First-principles data

| Formula | Case | Theory | Remark | Result |
|---|---|---|---|---|
| gas-phase dissociative electron attachment e⁻ + SnMe3(O2CH) → SnMe2(O2CH)⁻ + CH3 | - | CCSD(T)//ωB97X-D3(BJ) | not checked against measurements | thermochemical threshold energy at 0 K 0.66 eV |
| surface-hydroxylated (0001) α-Al2O3 (areal density of bridging OH = 15.3 nm⁻²) | surface O atom (bonded to H and 2 Al, and to Al of the adsorbate; 0.1 Å above the adsorbate-free surface's top heavy atom) beside the adsorbed product of the step (O)2AlCl* + H2O → (O)2Al(OH)* + HCl (earlier: AlCl3 monomer binds at O-H and loses Cl as HCl, then the grafted group loses Cl as HCl to another O-H), surface coverage 0.73 nm⁻² | r2SCAN+rVV10 | the product may have lower forms | bond length O-H 0.97 Å; shortest bond length O-Al 1.88 Å; longest bond length O-Al 2.11 Å; bond length O-Al (to the adsorbate) 1.86 Å |
| Ta_Si defect 2.3 Å beneath the Mo/Si-terminated tetragonal MoSi2(110) surface | - | r2SCAN+rVV10 on rescaled rev-vdW-DF2 geometries | the same calculation in rev-vdW-DF2 missed its lab check on pure metals | substitution energy (Ta taken from solid Ta, Si returned to solid Si) 1.85 eV; segregation energy (from the like site 4.5 Å deep, negative if this site is favored) -0.42 eV |
| In-Ga-Zn oxide (amorphous, 1:3:2 metal atomic ratio) | O atom (of a hydroxyl; neighbours Ga at 2.05 Å (which has 3 O), Zn at 2.11 Å (4 O), In at 2.34 Å (6 O); H at 0.983 Å; 0.98 Å from the defect) at interstitial H (charge -1; as a hydroxyl; nearest metals Ga at 2.3 Å, Zn at 2.4 Å, Zn at 2.7 Å, In at 2.8 Å and Ga at 2.8 Å) | LAK on r2SCAN geometries | such values missed their lab check; a learned potential made the glass; metals trap two of the electrons, and in HSE06 such forms are almost never as stable as charge +1; includes a lasting rearrangement of the glass | quadrupole coupling C_Q of ¹⁷O -6.13 MHz; field-gradient asymmetry η 0.34 |